First-principles data

HSE06 run on LiNiCr(PO4)2 (Cm), temperature: 300 finished: HSE06-BTE ratio of four-phonon to total scattering for heat-conducting modes at T = 300 K = 6.7 %, MFP below which phonons contribute 50% of κ_lat at 300 K (HSE06, BTE) = 36.9 nm
HSE06 run on tetragonal spinel Cu2GeO4, temperature: 300 finished: HSE06-BTE ratio of four-phonon to total scattering for heat-conducting modes at T = 300 K = 10.0 %, MFP below which phonons contribute 50% of κ_lat at 300 K (HSE06, BTE) = 58.5 nm, κL enhancement of the isotopically pure crystal over natural abundance at 300 K in HSE06 = 2.3 %
HSE06 run on Ge2Se (Cmmm), temperature: 300 finished: HSE06-BTE ratio of four-phonon to total scattering for heat-conducting modes at T = 300 K = 23.7 %, MFP below which phonons contribute 50% of κ_lat at 300 K (HSE06, BTE) = 40.0 nm
HSE06 run on CuBeO2 (P4_2/mmc), temperature: 300 finished: HSE06-BTE ratio of four-phonon to total scattering for heat-conducting modes at T = 300 K = 3.5 %, MFP below which phonons contribute 50% of κ_lat at 300 K (HSE06, BTE) = 68.9 nm, κL enhancement of the isotopically pure crystal over natural abundance at 300 K in HSE06 = 5.0 %
HSE06 run on CaScHf4Pt4Cu2Sn5Sb (P3m1), temperature: 300 finished: HSE06-BTE ratio of four-phonon to total scattering for heat-conducting modes at T = 300 K = 4.6 %, MFP below which phonons contribute 50% of κ_lat at 300 K (HSE06, BTE) = 35.7 nm
HSE06 run on Sr2Al2TiGeO6(BO3)2 (R-3), temperature: 300 finished: HSE06-BTE ratio of four-phonon to total scattering for heat-conducting modes at T = 300 K = 10.5 %, MFP below which phonons contribute 50% of κ_lat at 300 K (HSE06, BTE) = 12.4 nm
HSE06 run on ZrWRe2N6 (Cmcm), temperature: 300 finished: HSE06-BTE ratio of four-phonon to total scattering for heat-conducting modes at T = 300 K = 4.4 %, MFP below which phonons contribute 50% of κ_lat at 300 K (HSE06, BTE) = 90.9 nm
HSE06 run on CrRh3O6 (R3), temperature: 300 finished: HSE06-BTE ratio of four-phonon to total scattering for heat-conducting modes at T = 300 K = 1.0 %, MFP below which phonons contribute 50% of κ_lat at 300 K (HSE06, BTE) = 239.8 nm